{"compound": "ThCr2Si2-type As2BaRu2(101)", "system": "7.8 Å film", "method": "PBEsol", "workfunction [eV]": 4.24}
{"compound": "O4VW(010)", "space_group": "#31", "system": "9.4 Å film", "method": "r2SCAN", "workfunction [eV]": 5.55}
{"compound": "Fe2Ge", "system": "(110) film, about 11 Å thick, with Ru for the outermost Fe", "method": "LDA", "workfunction [eV]": 4.61}
{"compound": "Bi2O2Sr2Te3(010)", "space_group": "#12", "system": "6.4 Å film", "method": "r2SCAN+D4", "workfunction [eV]": 4.02}
{"compound": "AlCu3Ni4(100)", "space_group": "#139", "system": "7.2 Å film", "method": "r2SCAN", "workfunction [eV]": 4.78}
{"compound": "MgSc2Br6", "space_group": "C2/m", "system": "sheet, 1 layer", "method": "optB88-vdW", "workfunction [eV]": 4.07}
{"compound": "RhRu5", "system": "(100) film, about 12 Å thick ({10-11} on the underlying hexagonal axes), with Ni for the outermost Ru", "method": "r2SCAN", "workfunction [eV]": 4.95}
{"compound": "N2OZr8(010)", "space_group": "#12", "system": "3.8 Å film", "method": "r2SCAN+rVV10", "workfunction [eV]": 3.24}
{"compound": "RuZn2Si", "system": "(10-10) film, about 10 Å thick (on the ordered crystal's own axes), with Fe for the outermost Ru", "method": "HSE06", "remark": "doubtful: the result may owe much to the strain of another method's geometry", "workfunction [eV]": 3.71}
{"compound": "Hf4Rh3Zn(100)", "space_group": "#139", "system": "11.6 Å film", "method": "vdW-DF3-opt2", "remark": "doubtful: the cells may differ in a second way, such as a distortion that only some of them made, so their differences needn't come from the stated change", "workfunction [eV]": 4.35}
{"compound": "SrNi4P2", "space_group": "P42/mnm", "system": "(001) surface, 3.5 Å film", "method": "vdW-DF-cx", "workfunction [eV]": 2.69}
{"compound": "Ta4PtNi", "system": "(101) film, about 8 Å thick, with Pd for the outermost Ni", "method": "HSE06", "workfunction [eV]": 4.57}